First-principles data

hexagonal gallium monophosphide, (10-10) face, 13.3 Å thick film by MS2 -> ionization energy 5.45 eV; vs measured: GaP (F-43m): ionisation energy 6 eV (approximate)
FeB-type titanium monosilicide, (100) face, 16.3 Å thick film by PBEsol -> density of states within about 0.2 eV of the Fermi level 0.525 states/eV per atom
In3Ga3Se5Te (Cm) by PBE0@PBE -> theoretical smallest direct gap 1.833 eV
hexagonal vanadium disilicide, (0001) face, 4.2 Å thick film by PBEsol -> density of states within about 0.2 eV of the Fermi level 0.799 states/eV per atom
HfZrGe2O8 (P422), neutral Ge vacancy (V_Ge), 24-atom host supercell by PBEsol -> net spin moment of the cell 4 μB, largest spin moment on one atom 0.556 μB
Re18SeN5 (R3), distant pair by PBEsol (remark: doubtful) -> interaction energy of the pair (negative for attraction) -0.029 eV
Ba2SrPbO (P4/mmm) by PBE+D3(BJ) (remark: doubtful) -> shear modulus (Hill average) 29.18 GPa, Young's modulus (Hill average) 69.94 GPa, Poisson's ratio (Hill average) 0.198, longitudinal speed of sound in a polycrystal 3.566 km/s, transverse speed of sound in a polycrystal 2.188 km/s, elastic Debye temperature 226.7 K
LaNi2Si (R-3m), (11-20) surface, 8.0 Å film by PBEsol -> work function 3.79 eV
SrCoNiAs2 (I-4m2) by PBE -> formation energy -0.62 eV per atom
LaAu (Cmcm), (010) face, 17.0 Å thick film by SevenNet-0 (machine-learned potential) -> surface energy 0.39 J/m²
ordered W0.4Mo0.6 (C2/m), (100) face, 19.2 Å thick film by PBEsol -> density of states within about 0.2 eV of the Fermi level 0.683 states/eV per atom
ordered GaSe0.5S0.5 (P3m1), freestanding sheet, thickness 1 layer by PBE+D3 (remark: doubtful) -> ionization energy 6.18 eV
NiAs-type chromium(II) telluride, (11-20) face, 8.1 Å thick film by LDA (remark: doubtful: it includes the strain energy of another functional's geometry) -> surface energy 0.82 J/m²
ZrSnSe4 (C2/m), freestanding sheet, 2 ML by LDA -> density of states within about 0.2 eV of the Fermi level 0.253 states/eV per atom
FeB (I41/amd), (110) surface, 4.1 Å film by PBEsol -> work function 5.28 eV; vs measured: FeB (Pnma): work function 3.6 eV
CrSi2 (P6422), (0001) surface, 12.6 Å film by HSE06 (remark: doubtful) -> electron affinity 3.68 eV
In2NP (P3m1) by optB88-vdW -> density of states within about 0.4 eV of the Fermi level 0.117 states/eV per atom
ZrWC2 (P-6m2), (11-20) face, 7.6 Å thick film by PBE -> work function 3.42 eV
SrGaAl, (11-20) film, about 11 Å thick, with Sn for the outermost Al by PBE -> density of states within about 0.2 eV of the Fermi level 0.630 states/eV per atom
InAl4N5 (R-3m), neutral Al vacancy (site 2 of 2), 40-atom cell, from the pure elements by PBEsol (remark: doubtful) -> formation energy 7.89 eV
Ag4Al3In (P-6m2) by PET-OMAD-S (machine-learned potential) -> formation energy -0.03 eV per atom
Co3PdSi4 (R3) by PBE (remark: doubtful) -> density of states within about 0.4 eV of the Fermi level 0.356 states/eV per atom
Bi2Sb2SeTe5 (Cm), sheet, 2 layers by HSE06@PBE (remark: doubtful) -> electron affinity 4.37 eV
ordered Sn0.25Ge0.375Si0.375 (P1), Sb incorporated on the Sn sublattice (Sb_Sn) (next to 3 Si and 1 Sn), 1 in every 8 substituted by r2SCAN+rVV10 (remark: doubtful) -> substitution energy 0.57 eV